tetragonal TiIrPdGa (I$\bar{4}$m2) by r2SCAN -> calculated band gap including spin-orbit coupling 0.00 eV
orthorhombic Y$_7$NiS$_5$ (Cmcm) by r2SCAN -> electron occupation of the 4d subshell per yttrium atom 2.1, electron occupation of the 3d subshell per nickel atom 8.8, band center ε_3d − E$_F$ of occupied Ni states -1.80 eV, electron occupation of the 3p subshell per sulfur atom 4.6, band center ε_3p − E$_F$ of occupied S states -5.40 eV
rhombohedral Hf$_3$Pd$_2$Al$_7$ (R$\bar{3}$m) by r2SCAN (remark: metallic, and in good metals electrons carry most of the heat) -> K/G 1.53, longitudinal sound velocity 5.76 km/s, sound velocity v$_T$ (shear mode) 3.41 km/s, Debye velocity 3.77 km/s, Θ$_D$ 441 K, minimum lattice thermal conductivity κ$_{min}$ 1.1 W/m-K
orthorhombic W$_2$OsB$_2$ (Pnnm) by r2SCAN (remark: metallic, and in good metals electrons carry most of the heat) -> K/G 2.14, longitudinal sound velocity 5.86 km/s, sound velocity v$_T$ (shear mode) 3.14 km/s, Debye velocity 3.51 km/s, Θ$_D$ 467 K, minimum lattice thermal conductivity κ$_{min}$ 1.4 W/m-K